{"compound": "Ti3Sb", "space_group": "Pm-3m", "system": "(111) surface plane, 11.8 Å slab", "method": "LDA", "remark": "doubtful: it includes the strain energy of another functional's geometry", "E_surf [J/m2]": 1.60}